Within PBEsol, PtNiGeSi (space group P2_1, #4) (+3% biaxial strain in the (100) plane) is found to have an atomic volume of 14.1 A^3/atom. RuAl2 (space group I4/mmm, #139) (at 10 GPa) was studied in LDA, where its atomic volume equals 12.8 A^3/atom. In3GaSe2S2 (space group P3m1) (+1.5% biaxial strain in the (0001) plane) was studied in PET-MAD-S 1.6+D3(BJ) (machine-learned potential), where its atomic volume equals 27.1 A^3/atom. Within LDA, In2GaAs3 (space group I-4m2, #119) is found to have an atomic volume of 25.6 A^3/atom. GaAl3As4 (space group Amm2) (-1.2% biaxial strain in the (100) plane) was studied in PBEsol, where its atomic volume equals 22.5 A^3/atom. Within r2SCAN+rVV10, Mo3SnS8 (space group P-6m2) is found to have an atomic volume of 19.1 A^3/atom. Ti3CoPd2Ge3 (space group Amm2, #38) (+1% uniaxial strain along [001]) was studied in PET-MAD-S 1.6 (machine-learned potential), where its atomic volume equals 14.9 A^3/atom. Within PBE+U, CuGaOTe (space group P3m1, #156) (at 1.5 GPa) is found to have an atomic volume of 18.7 A^3/atom. Within PBE, MoAl2 (space group I4_1/amd, #141) is found to have an atomic volume of 15.2 A^3/atom. Within PET-MAD-S 1.6 (machine-learned potential), Pb5S2Te3 (space group I4/mmm, #139) is found to have an atomic volume of 31.9 A^3/atom. Within PBE, Si4GeSn3 (space group R3m, #160) is found to have an atomic volume of 26.5 A^3/atom. Within WC, TiNb2MoN4 (space group P2/m, #10) is found to have an atomic volume of 10.3 A^3/atom.